At the PBEsol on r2SCAN geometries level, Co solute in hexagonal pentatitanium trisilicide [P63/mcm] (chemical-potential range limited by precipitation of the pure elements or by vacancies forming spontaneously, without other compounds as competing phases) (remark: not checked against measurements) shows an activation energy for interstitial diffusion at equilibrium under Ti-rich conditions, referenced to the most stable site of 1.01 eV and an activation energy for interstitial diffusion at equilibrium under Si-rich conditions, referenced to the most stable site of 1.42 eV.
According to optB86b-vdW on r2SCAN geometries, In solute in orthorhombic nickel monosilicide [Pnma] (chemical-potential range limited by precipitation of the pure elements or by vacancies forming spontaneously, without other compounds as competing phases) (remark: not checked against measurements) has an activation energy for interstitial diffusion at equilibrium under Ni-rich conditions, referenced to the most stable site of 5.23 eV and an activation energy for interstitial diffusion at equilibrium under Si-rich conditions, referenced to the most stable site of 4.25 eV.